DFT results

a mean-field microkinetic model on rev-vdW-DF2 (worse than guessing on published processes) predicts that thermal atomic layer deposition of Mo on Mo(110) from Mo(PF₃)₆ and (CH₃)₃CNH₂, with Mo(PF₃)₆ dosed first (doses: 10 Pa for 2 s then 100 Pa for 10 s, with 5 s purges) (remark: this model missed its lab check; no growth of Mo, with solid MoC favoured; that may be false, as this functional puts deposition too far uphill) has a net Mo growth per cycle at 100 °C of 0.00 atoms/nm², a net Mo growth per cycle at 200 °C of 0.00 atoms/nm², a net Mo growth per cycle at 300 °C of 0.00 atoms/nm² and a net Mo growth per cycle at 400 °C of 0.00 atoms/nm².